Computed values

r²SCAN+rVV10, against HSE06's band edges run on N2SeS2O2 in C2/c, C on N's site finished: energy separation between the deepest defect level and the nearest band edge = 1.01 eV, dopant acceptor ionisation energy from the valence-band edge = 1.01 eV
r²SCAN, against HSE06's band edges run on La2O2(O2) in C2/m, Na on La's site finished: energy separation between the deepest defect level and the nearest band edge = 1.67 eV, photon energy ħω_max at the maximum of the defect emission band = 2.43 eV, defect capture barrier Eb (classical) = 1.25 eV